{"compound": "LaPdRuSn2", "space_group": "I-4m2", "system": "-1.6% uniaxial strain along [001]", "method": "PBE", "atomic volume [Å³/atom]": 22.8}
{"compound": "SnCuO2", "space_group": "P4/nmm", "method": "rev-vdW-DF2", "atomic volume [Å³/atom]": 14.7}
{"compound": "CdLaScO4", "space_group": "I4mm", "method": "SevenNet-l3i5 (machine-learned potential)", "atomic volume [Å³/atom]": 15.2}
{"compound": "A15 Mo3Al", "space_group": "Pm-3n", "system": "-2.4% biaxial strain in the (001) plane", "method": "EAM (force field)", "atomic volume [Å³/atom]": 15.9}
{"compound": "LiAlS2", "space_group": "P3m1", "method": "LDA", "atomic volume [Å³/atom]": 19.0}
{"compound": "ZrSiC2", "space_group": "P63mc", "method": "PBE", "atomic volume [Å³/atom]": 13.4}
{"compound": "K2CuAs", "space_group": "Cmcm", "method": "PET-MAD-S 1.6 (machine-learned potential)", "atomic volume [Å³/atom]": 27.7}
{"compound": "ScZnInO4", "space_group": "R3m", "system": "+1% biaxial strain in the (0001) plane", "method": "rev-vdW-DF2", "atomic volume [Å³/atom]": 13.1}
{"compound": "Zr2Pd5Zn5", "space_group": "Cm", "system": "+0.8% biaxial strain in the (001) plane", "method": "PET-OMat-S (machine-learned potential)", "atomic volume [Å³/atom]": 16.5}
{"compound": "FePdPt2", "space_group": "I4/mmm", "method": "PET-OMat-S (machine-learned potential)", "atomic volume [Å³/atom]": 14.8}
{"compound": "Na2LiSc3S6", "space_group": "P2/m", "system": "at 5 GPa", "method": "PET-MAD-S 1.6 (machine-learned potential)", "atomic volume [Å³/atom]": 17.4}
{"compound": "NaAg4Cl5", "space_group": "C2/m", "method": "GFN1-xTB (tight binding)", "atomic volume [Å³/atom]": 20.7}
{"compound": "CaMg4Hf", "space_group": "P-6m2", "method": "PBE", "atomic volume [Å³/atom]": 24.7}
{"compound": "TaNbAl6", "space_group": "C2/m", "system": "+1.6% uniaxial strain along [001]", "method": "CHGNet 0.3.0 (machine-learned potential)", "atomic volume [Å³/atom]": 16.0}
{"compound": "ZnCdSSe", "space_group": "R3m", "method": "PET-MAD-S 1.6+D3(BJ) (machine-learned potential)", "atomic volume [Å³/atom]": 23.6}
{"compound": "CuNbWO6", "space_group": "R3", "method": "SevenNet-0 (machine-learned potential)", "atomic volume [Å³/atom]": 12.4}
{"compound": "YIn7N8", "space_group": "Cmmm", "method": "SevenNet-0 (machine-learned potential)", "atomic volume [Å³/atom]": 13.3}
{"compound": "SrAl2ZrO6", "space_group": "P4/mmm", "system": "at 6 GPa", "method": "PBE", "atomic volume [Å³/atom]": 10.0}
{"compound": "Co4HfZrSi4", "space_group": "P4/mmm", "system": "+3.6% uniaxial strain along [110]", "method": "r2SCAN", "atomic volume [Å³/atom]": 13.4}
{"compound": "Pb2SiN4", "space_group": "Imma", "method": "MACE-MPA-0 (machine-learned potential)", "atomic volume [Å³/atom]": 12.9}
{"compound": "Bi4AsO4I", "space_group": "C2/m", "system": "-0.75% uniaxial strain along [001]", "method": "SevenNet-0 (machine-learned potential)", "atomic volume [Å³/atom]": 20.5}
{"compound": "YScInN3", "space_group": "I4mm", "system": "+3% biaxial strain in the (110) plane", "method": "PET-OMat-S (machine-learned potential)", "atomic volume [Å³/atom]": 13.7}
{"compound": "CoPt3GeSi3", "space_group": "Pm", "system": "+2% biaxial strain in the (010) plane", "method": "SevenNet-0 (machine-learned potential)", "atomic volume [Å³/atom]": 14.8}
{"compound": "La3Ti3Al2C2", "space_group": "P4mm", "method": "PET-OMat-S (machine-learned potential)", "atomic volume [Å³/atom]": 20.5}